Computed values

r²SCAN+rVV10//rev-vdW-DF2 gives Ti(CH3)Cl3* → TiCl3* + CH3* on Si-terminated C54-TiSi2(111) (remark: this method puts whole depositions too far uphill) a ΔE_rxn (species adsorbed separately) of -0.34 eV.

ωB97M-V//r²SCAN+rVV10 gives the reaction [C6H5N]H* + Hf(NMe2)4 → [C6H5N]Hf(NMe2)3* + HNMe2 (Hf(NMe2)4 = tetrakis(dimethylamido)hafnium) at a full inhibitor layer of aniline (bound by aniline + OH* → C6H6N* + H2O; 3.9 per nm²), less one molecule per cell, on a-Ta2O5 slab with 4.7 surface OH per nm² (1.27 nm² supercell) (remark: not checked against measurements; one patch of a glass that a learned potential made; the slab has a lower form) an adsorbed-product state energy with respect to the isolated reactants of -0.86 eV and a reaction energy between isolated reactants and isolated products of -0.40 eV.